elementary step CH3C(C)C(CH)CH3* + O* → CH3C(C)C(C)CH3* + OH* on Ru(0001) by rev-vdW-DF2 (remark: not checked against measurements) → ΔE_r (each adsorbed species calculated separately) 0.46 eV
titanium boride (TiB2) in P6/mmm, diffusion of interstitial O, parallel to the (001) plane, where diffusion is fastest, p(O2) = 1 bar, dilute limit, compound formation neglected by RPBE + harmonic transition-state theory on rescaled r2SCAN geometries and vibrations (remark: not checked against measurements) → common logarithm of the permeability coefficient in atoms per metre per second at 100 °C -30.8, common logarithm of the permeability coefficient in atoms per metre per second at 400 °C -9.4, common logarithm of the permeability coefficient in atoms per metre per second at 800 °C 0.6
Ga-Zn-O in the amorphous phase (Ga:Zn at. ratio 1:5), Zn atom (bonded to 3 O at 1.84 to 1.92 Å), quenched structure 2, no defects by LAK on r2SCAN geometries (remark: such values missed their lab check; a learned potential made the glass) → QCC C_Q for Zn-67 52.7 MHz
IrF4 adsorbed on Si-terminated IrSi(011) (axes b < a < c) by detailed balance with unit sticking on rev-vdW-DF2 (remark: this method missed its lab check on binding energies; some starts fell apart, so it may be short-lived) → log10 of the desorption rate constant in s⁻¹ at 200 °C -30.1, log10 of the desorption rate constant in s⁻¹ at 300 °C -21.8, log10 of the desorption rate constant in s⁻¹ at 400 °C -16.1
free-standing HfO2 slab (parent phase: polar orthorhombic Pca21, orientation: (101), cation layers: 7), bare slab, polar direction along c by LDA on r2SCAN+rVV10 geometries (remark: not checked against measurements; it may have no barrier to the lower form; only metastable) → vacuum level (VL) offset of the +P face with respect to the −P face -2.11 eV
reaction MoCp2(NH)* → MoCp(NH)* + (Cp)* on Mo/N-terminated β-Mo2N(001) by harmonic transition-state theory on optB88-vdW//rev-vdW-DF2 (remark: the same calculation in rev-vdW-DF2 missed its lab check on barriers; the program warned about an electronic state; the barrier may be far too high, as the path may not begin at the reactant's lowest pose) → decadic logarithm of the forward rate coefficient in s⁻¹ at 200 °C 7.5, decadic logarithm of the forward rate coefficient in s⁻¹ at 300 °C 8.7, decadic logarithm of the forward rate coefficient in s⁻¹ at 400 °C 9.5
amorphous 5:1:3 indium-gallium-zinc oxide, nearest metal to an H on metal at an O vacancy holding one H (charge +1) by r2SCAN ΔSCF (remark: not checked against measurements; a learned potential made the glass) → 1σ scatter in ΔE_B(Ga 2p) over 4 sites where the atom is Ga 0.25 eV
amorphous phase of InGaZnO4 (270 K/ps quench), Zn atom (bonded to 4 O; 3.80 Å from the defect) at an O vacancy holding one H (charge -1; as H on metal; the missing O was bonded to 2 In and 1 Ga; nearest metals Zn at 1.7 Å, In at 2.0 Å, In at 2.5 Å, Zn at 3.0 Å and Ga at 3.5 Å) by DFT-r2SCAN (remark: such values missed their lab check; a learned potential made the glass; it may ionize in a larger cell; metals trap two of the electrons, and in HSE06 such forms are almost never as stable as charge +1) → QCC C_Q for Zn-67 -12.9 MHz, EFG asymmetry parameter η 0.57
gas-phase reaction Sc(MeCp)3 → Sc(cyclo[C(CH2)CHCHCHCH])(MeCp) + MeCpH, MeCpH: 1-methylcyclopentadiene by rev-vdW-DF2//PBE0-D3(BJ) (remark: not checked against measurements) → molar enthalpy of reaction at 298 K 181.4 kJ mol⁻¹
cubic Sc2O3 in Ia-3, In on Sc's site, on the 8a site with 6 O neighbours at a mean 2.12 Å, in the growth that favours it most, with chemical potentials relative to the elements of -2.98 eV for In and -8.01 eV for Sc by r2SCAN with HSE06 band edges (remark: not checked against measurements) → defect formation energy at the valence band maximum (q = 0) 0.23 eV, defect formation energy at the valence band maximum (q = -1) 5.80 eV, defect formation energy at the valence band maximum (q = -2) 10.59 eV, defect formation energy with E_F halfway between the VBM and CBM 0.23 eV
monoclinic Ga2O3, Y substitutional on Ga, Ga_oct site, q = 0 by DFT-r2SCAN → interatomic separation r(Y-O) for the 3 O atoms closest to Y 2.15 angstrom, Y–O stretching force constant for the 3 nearest O neighbors 8.8 eV/Å², 4th shortest Y–O interatomic distance 2.26 angstrom, bond-stretching force constant k between Y and its 4th closest O atom 5.0 eV/Å², yttrium–oxygen separation for the 5th to 6th closest neighbouring oxygen atoms 2.30 angstrom, Y–O stretching force constant for the 5th to 6th nearest O atoms 3.7 eV/Å²
gas-phase dissociative electron attachment e⁻ + W(iPr)Cl5 → W(iPr)Cl4 + Cl⁻ by r2SCAN-D4//ωB97X-D3(BJ) (remark: not checked against measurements) → thermochemical reaction threshold ΔE(0 K) -1.41 eV
gas-phase reaction Pd(allyl)(hfac) → Pd(hfac) + allyl, hfac: hexafluoroacetylacetonato by r2SCAN-D4//PBE0-D3(BJ) (remark: not checked against measurements) → DH_298 (bond dissociation enthalpy) 297.8 kJ mol⁻¹
a-Si3N4 with an areal density of 4.3 per nm² for NH2 and 4.3 per nm² for NH, reaction N-H* + Si2Cl6 → N-Si(SiCl3)Cl2* + HCl, at a gas pressure of 10 Pa, in a 1.16 nm² simulation cell by transition-state theory on HSE06-D3(BJ)//r2SCAN+rVV10 (remark: r2SCAN+rVV10 missed its lab check on sticking probabilities; its edge-sharing tetrahedra may be unusually reactive; one patch of a glass that a learned potential made; the adsorbed by-product has given its proton to another atom; the slab has a lower form) → base-10 logarithm of the reverse rate coefficient in s⁻¹ at 250 °C 5.9
In-Zn-O in the amorphous phase (In:Zn at. ratio 1:3), O atom (bonded to 2 In and 2 Zn; 3.10 Å from the defect) at an O vacancy (charge +2; the missing O was bonded to 1 In and 3 Zn; nearest metals Zn at 2.0 Å, Zn at 2.3 Å, In at 2.6 Å, Zn at 2.7 Å and Zn at 3.3 Å) by DFT-r2SCAN (remark: not checked against measurements; a learned potential made the glass; without the cell's charged background, about 0.2 eV higher per unit of positive charge; with the core hole its sign may differ) → initial-state ΔBE(O 1s) vs. the O mean in the defect-free film -0.06 eV, defect-induced initial-state shift in the O 1s binding energy of the same atom 0.07 eV
dissociation of adsorbed AlCl into adsorbed Al and Cl on Mo(111) by harmonic transition-state theory on optB88-vdW//rev-vdW-DF2 (remark: the same calculation in rev-vdW-DF2 missed its lab check on barriers) → decadic logarithm of the forward rate coefficient in s⁻¹ at 200 °C 11.5, decadic logarithm of the forward rate coefficient in s⁻¹ at 300 °C 11.7, decadic logarithm of the forward rate coefficient in s⁻¹ at 400 °C 11.8, log10 k_b (s⁻¹ per site, unit coverages) at 300 °C 8.4, base-10 logarithm of the reactive sticking coefficient at 300 °C 0.0
the reaction PF3* → PF2* + F* on Al/Ir-terminated IrAl(110) by r2SCAN+rVV10//rev-vdW-DF2 (remark: the same calculation in rev-vdW-DF2 missed its lab check; no saddle, as the path falls straight to the products) → E_a along the proposed path (from the adsorbed reactant) 0.40 eV, peak energy of the proposed reaction pathway with respect to the gaseous reactant -2.06 eV
methylated amorphous SiO2 (a model of SiOCH), with 2.8 Si-CH3 and 1.4 OH per nm², (cyclopentadienyl)trimethoxohafnium adsorbed, 1.45 nm² cell, gas at 10 Pa by transition-state theory on r2SCAN+rVV10 (remark: not checked against measurements; one patch of a glass that a learned potential made; the slab may have a lower form) → log10 of the equilibrium fractional coverage by the intact molecule at 250 °C, ignoring reactions -8.0
regular C-C bond with added F near the interface of SiO2 on the polar faces of 4H-SiC (model 4), interface 1 (SiO2 on the silicon face, (0001), of 4H-SiC), 1.1 Å into the 4H-SiC by DFT-HSE06 (remark: one site in one model; the passivant doesn't stay bonded at the defect; not checked against measurements) → binding energy (positive if bound) relative to interstitial F 7.2 Å into the 4H-SiC (Fermi level at mid-gap of 4H-SiC) 2.97 eV, binding energy (positive if bound) relative to interstitial F 7.2 Å into the 4H-SiC (Fermi level at the CBM of 4H-SiC) 2.97 eV
ordered Hf0.5Zr0.5O2 in Pc, pair made of a F substitutional on O and a Mg substitutional on Hf, polar orthorhombic polymorph, (001) planes occupied alternately by hafnium and zirconium, defect of net charge -1 at the oxygen position 2.04 to 2.13 Å from 2 Hf and 2.17 Å from 1 Zr by DFT-r2SCAN (remark: such values missed their lab check, which had only other elements; the frozen core may make Hf's shifts 10 to 20% too large) → Hf 4f XPS binding energy shift from the pristine host (initial-state approximation, one atom 3.0 Å away from the defect center) 0.06 eV, Hf 4f XPS binding energy shift from the pristine host (initial-state approximation, one atom 3.8 Å away from the defect center) -0.28 eV
the gas-phase reaction Si5H12 + HF → Si(SiH3)3F + SiH4 by PBE0-D3(BJ) (remark: not checked against measurements; the barrier from the reactants' complex may be much higher) → enthalpy of activation at 298 K (one step, relative to separated reactants) 157.9 kJ mol⁻¹, S(TS) − ΣS(separated reactants) at 298 K and 1 bar, one step -128 J/(mol K)
[Zn(NH3)5]2+ (solvent: water), trigonal bipyramidal, S = 0 by B3LYP-D4/C-PCM with 12 explicit outer waters → mean zinc–ammonia bond length 2.145 angstrom, number of solute–H···OH₂ hydrogen bonds to the outer waters 4, number of H-bonds accepted by the solute from the outer waters 0.00
alpha-Ge, Ge vacancy, at the measured lattice, charge -1, spin 1/2, about Cs symmetry, nucleus: Ge with 4 Ge at 2.45 to 2.49 Å, 2.49 Å from the atom with the most spin by PBEsol on HSE06 geometries (remark: probably depends on the cell's size; sensitive to the k-mesh; the isotropic part lacks core polarization) → a_iso(⁷³Ge) -5.26 MHz, ⁷³Ge dipolar hyperfine constant T (A∥ = a_iso + 2T) -0.76 MHz
gas-phase ion-pair formation e⁻ + SiMe2(iBu) → SiMe2⁻ + iBu⁺ (rearranged) + e⁻ by ωB97M-V//ωB97X-D3(BJ) (remark: not checked against measurements) → thermochemical reaction threshold ΔE(0 K) 8.48 eV